Simulation summary

* freestanding Hf0.5Zr0.5O2 membrane with (101) faces and 6 cation layers, derived from the tetragonal P42/nmc polymorph, indexed on a 3.6 × 3.6 × 5.2 Å cell, Hf and Zr in alternate planes, with 2 H2O taken up on each face, doped with 1 Ge for Hf per 45 Å² cell, dopants in the middle layers: LDA on r²SCAN+rVV10 geometries (remark: not checked against measurements) energy of solution of germanium from rutile GeO2, forming monoclinic HfO2 0.140 eV per Ge